Computed values

Compound & Symmetry & System & Theory & Isotropic part of the surface stress tensor (positive for tension) [N/m] \\
\hline
MgBeTe2 & I-42d & (102) facet, top layer Te, then Mg2Be2Te2 & r2SCAN+rVV10 & 0.2 \\
PrMn2Si2 & I4/mmm & (001) facet, top layer a half layer of Pr, then Si & r²SCAN & 1.2 \\
AlB2-type BaGa2 & P6/mmm & (0001) surface, ending in half a plane of Ba over 2 Ga & r²SCAN & 0.1 \\
Hf2S & P6_3/mmc & (0001) facet, top layer a half layer of S, then Hf & r²SCAN & 1.3 \\
Ba3Cu2As4 & C2/m & (20-1) facet, top layer BaAs, then As & r2SCAN+rVV10 & 0.2 \\
ZrCuGeP & P4/nmm & (100) surface, ending in ZrCuGeP over ZrCuGeP & r²SCAN & 0.8 \\
MgCu2-type EuAl2 & - & (100) facet, top layer a half layer of Al, then Eu & r²SCAN & 0.8 \\
MoSn2 & P6222 & (10-10) surface, ending in half a plane of Mo2Sn4 over Sn & r²SCAN & 1.2 \\